First-principles data

According to r2SCAN with semicore states, an O atom (bonded to 4 In at 2.04 to 2.56 Å) in amorphous In-Ga-Zn oxide (In:Ga:Zn = 10:1:1) (defect-free, quenched sample 4) (remark: such values missed their lab check; a learned potential made the glass) has a nuclear quadrupole coupling constant C_Q of ¹⁷O of 3.98 MHz.
At the r2SCAN level, an O atom (bonded to 3 Zn; 3.54 Å from the defect) at interstitial H (charge +1; as a hydroxyl; nearest metals Ga at 2.3 Å, Zn at 2.6 Å, Ga at 2.7 Å, Zn at 2.9 Å and Zn at 3.1 Å) in amorphous Ga-Zn oxide (Ga:Zn = 1:5) (remark: such values missed their lab check; a learned potential made the glass) shows a nuclear quadrupole coupling constant C_Q of ¹⁷O of 4.23 MHz and an EFG asymmetry parameter η of 0.67.
According to r2SCAN, an O atom (bonded to 1 In, 1 Ga and 2 Zn; 3.44 Å from the defect) at interstitial H (charge -1; as H on metal; nearest metals In at 1.8 Å, Zn at 2.7 Å, Zn at 2.7 Å, Ga at 2.9 Å and Ga at 3.3 Å) in low-density a-InGaZnO4 model with ρ = 5.24 g·cm⁻³ (remark: such values missed their lab check; a learned potential made the glass; usually not the lowest form at this charge) has a nuclear quadrupole coupling constant C_Q of ¹⁷O of -2.69 MHz and an EFG asymmetry parameter η of 0.59.
According to HSE06 on r2SCAN geometries, an O atom (bonded to 3 In and 1 Zn at 2.03 to 2.32 Å) in amorphous In-Ga-Zn-O (In:Ga:Zn = 2:1:2) (melt-quench model no. 1, without defects) (remark: such values missed their lab check; a learned potential made the glass; the sign means little, as η is near 1) has a nuclear quadrupole coupling constant C_Q of ¹⁷O of 1.93 MHz.
At the r2SCAN level, an O atom (bonded to 2 In and 1 Zn; to 2 In and 2 Zn without the defect; 2.53 Å from the defect) at an O vacancy (charge +2; the missing O was bonded to 2 In and 2 Zn; nearest metals In at 2.2 Å, Zn at 2.5 Å, Zn at 2.5 Å, In at 2.7 Å and In at 3.2 Å) in amorphous In-Zn-O with In:Zn = 1:3 (remark: such values missed their lab check; a learned potential made the glass) shows a nuclear quadrupole coupling constant C_Q of ¹⁷O of 4.76 MHz and an EFG asymmetry parameter η of 0.30.
According to r2SCAN, an O atom (bonded to 3 In; 3.60 Å from the defect) at an O vacancy (charge +2; the missing O was bonded to 4 In; nearest metals In at 2.3 Å, In at 2.3 Å, In at 2.5 Å, In at 3.0 Å and In at 3.2 Å) in amorphous In-Ga oxide (In:Ga = 3:1) (remark: such values missed their lab check; a learned potential made the glass; includes a lasting rearrangement of the glass) has a nuclear quadrupole coupling constant C_Q of ¹⁷O of 4.66 MHz and an EFG asymmetry parameter η of 0.33.
According to LAK on r2SCAN geometries, an O atom (bonded to 1 In and 3 Zn at 1.97 to 2.15 Å) in amorphous In-Zn oxide (In:Zn = 1:5) (defect-free, quenched sample 2) (remark: such values missed their lab check; a learned potential made the glass) has a nuclear quadrupole coupling constant C_Q of ¹⁷O of 2.60 MHz.
At the r2SCAN level, an O atom (bonded to 1 Ga and 2 Zn; to 1 In, 1 Ga and 2 Zn without the defect; 3.01 Å from the defect) at an O vacancy (charge 0; the missing O was bonded to 2 In and 1 Zn; nearest metals In at 1.7 Å, Zn at 1.8 Å, In at 1.9 Å, In at 3.3 Å and Zn at 3.3 Å) in amorphous In-Ga-Zn-O (In:Ga:Zn = 3:1:1) (remark: such values missed their lab check; a learned potential made the glass; it may ionize in a larger cell; includes a lasting rearrangement of the glass) shows a nuclear quadrupole coupling constant C_Q of ¹⁷O of -3.81 MHz and an EFG asymmetry parameter η of 0.38.
At the HSE06 on r2SCAN geometries level, an O atom (bonded to 2 In and 1 Zn; 3.20 Å from the defect) at an O vacancy holding two H (charge +2; as one H on metal and a hydroxyl; the missing O was bonded to 4 In; nearest metals In at 2.0 Å, In at 2.3 Å, In at 2.4 Å, In at 2.7 Å and In at 3.6 Å) in amorphous In-Ga-Zn-O (In:Ga:Zn = 2:1:1) (remark: such values missed their lab check; a learned potential made the glass) shows a nuclear quadrupole coupling constant C_Q of ¹⁷O of 5.36 MHz.
According to r2SCAN, an O atom (bonded to 2 Ga and 2 Zn at 1.95 to 2.05 Å) in amorphous In-Ga-Zn-O (In:Ga:Zn = 1:3:2) (melt-quench model no. 1, without defects) (remark: such values missed their lab check; a learned potential made the glass) has a nuclear quadrupole coupling constant C_Q of ¹⁷O of -2.16 MHz and an EFG asymmetry parameter η of 0.66.
At the r2SCAN level, an O atom (bonded to 4 In; 3.54 Å from the defect) at interstitial H (charge +1; as a hydroxyl; nearest metals In at 2.3 Å, In at 2.6 Å, In at 2.7 Å, In at 2.7 Å and Ga at 3.0 Å) in amorphous In-Ga-Zn-O (In:Ga:Zn = 2:2:1) (remark: such values missed their lab check; a learned potential made the glass; includes a lasting rearrangement of the glass) shows a nuclear quadrupole coupling constant C_Q of ¹⁷O of 1.55 MHz and an EFG asymmetry parameter η of 0.84.
According to HSE06 on r2SCAN geometries, an O atom (bonded to 2 In, 1 Ga and 1 Zn; 2.99 Å from the defect) at an O vacancy holding one H (charge -1; as H on metal; the missing O was bonded to 1 In, 1 Ga and 2 Zn; nearest metals In at 1.7 Å, In at 2.1 Å, Zn at 2.2 Å, Ga at 2.7 Å and Zn at 3.2 Å) in amorphous In-Ga-Zn-O (In:Ga:Zn = 1:1:2) (remark: such values missed their lab check; a learned potential made the glass; metals trap two of the electrons, and in HSE06 such forms are almost never as stable as charge +1; includes a lasting rearrangement of the glass) has a nuclear quadrupole coupling constant C_Q of ¹⁷O of -2.89 MHz.
According to LAK on r2SCAN geometries, an O atom (bonded to 2 In and 2 Zn at 1.95 to 2.31 Å) in amorphous In-Zn-O with In:Zn = 1:2 (melt-quench model no. 1, without defects) (remark: such values missed their lab check; a learned potential made the glass; the sign means little, as η is near 1) has a nuclear quadrupole coupling constant C_Q of ¹⁷O of 2.26 MHz.
According to HSE06 on r2SCAN geometries, an O atom (bonded to 1 In, 1 Ga and 1 Zn; 3.23 Å from the defect) at an O vacancy (charge +2; the missing O was bonded to 3 In; nearest metals In at 2.3 Å, In at 2.5 Å, In at 2.7 Å, Ga at 3.3 Å and Ga at 3.9 Å) in amorphous In-Ga-Zn oxide (In:Ga:Zn = 1:2:1) (remark: such values missed their lab check; a learned potential made the glass) has a nuclear quadrupole coupling constant C_Q of ¹⁷O of 5.63 MHz.
According to LAK on r2SCAN geometries, an O atom (bonded to 1 Ga and 2 Zn; 3.98 Å from the defect) at interstitial H (charge -1; as a hydroxyl; nearest metals Zn at 2.5 Å, Zn at 2.5 Å, In at 2.6 Å, In at 2.9 Å and In at 3.0 Å) in amorphous In-Ga-Zn-O (In:Ga:Zn = 4:2:3) (remark: such values missed their lab check; a learned potential made the glass; it may ionize in a larger cell; metals trap two of the electrons, and in HSE06 such forms are almost never as stable as charge +1) has a nuclear quadrupole coupling constant C_Q of ¹⁷O of 4.55 MHz.
At the r2SCAN level, an O atom (bonded to 2 Ga and 2 Zn; 2.88 Å from the defect) at interstitial H (charge -1; as H on metal; nearest metals Ga at 1.6 Å, Ga at 2.5 Å, Ga at 2.8 Å, Ga at 3.0 Å and Ga at 3.3 Å) in amorphous Ga-Zn-O with Ga:Zn = 5:1 (remark: such values missed their lab check; a learned potential made the glass; usually not the lowest form at this charge; the sign means little, as η is near 1) shows a nuclear quadrupole coupling constant C_Q of ¹⁷O of 2.28 MHz and an EFG asymmetry parameter η of 0.97.